Formula  Symmetry  Functional  Largest lasting magnetic moment of any d shell in the paramagnetic regime [μB]  Maximum instantaneous local moment of a d shell [μB]
Mg1 O3 Pd1  P6_3/mmc, no. 194  PBEsol+DMFT  0.000  1.099